Calculated properties

Formula & Symmetry & Theory & Result \\
\hline
Ta2VC2 & R-3m & r2SCAN & Fermi-level DOS including spin-orbit effects 0.33 per eV per atom; cohesive energy with SOC 7.60 eV atom⁻¹ \\
PdPt2Cu6 & R-3m & r2SCAN & Fermi-level DOS including spin-orbit effects 0.38 per eV per atom \\
TlMnTiS3 & Cmcm & r2SCAN & Fermi-level DOS including spin-orbit effects 0.28 per eV per atom \\
Cu2GeTe4 & I-42m & r2SCAN+rVV10 & Fermi-level DOS including spin-orbit effects 0.47 per eV per atom \\
LaPd2SnP & P4/nmm & r2SCAN & Fermi-level DOS including spin-orbit effects 0.38 per eV per atom \\
Co3Sn5Sb & P2/m & r2SCAN & Fermi-level DOS including spin-orbit effects 0.45 per eV per atom \\
Hf2NiSb & P21/m & r2SCAN & Fermi-level DOS including spin-orbit effects 0.68 per eV per atom \\
YMgPt2Ga2 & P-3m1 & r2SCAN & Fermi-level DOS including spin-orbit effects 0.44 per eV per atom \\